Task: estimate the r²SCAN result for the (211) surface of europium indium nitride Eu3InN (No. 221).
Answer: γ_surf 0.82 J m⁻²

Q: What does r²SCAN give for PtAsS (Pca21)?
A: The enthalpy of formation is -0.44 eV/atom.

Q: What does r2SCAN+rVV10 give for β-HfNCl?
A: The net magnetic moment μ is 0.00 μB per atom.

Q: What does r²SCAN give for the (10-11) surface of osmium boride OsB (No. 187)?
A: The γ_surf is 3.43 J m⁻².